hybrid DFT (HSE06) gives SrLa4ON4 (space group I4/m, no. 87) an optical dielectric constant of 7.00, a refractive index of 2.65, a birefringence Δn of 0.108, a normal-incidence reflectance below the band gap of 0.204 and an αe of 29.4 Å³ per formula unit.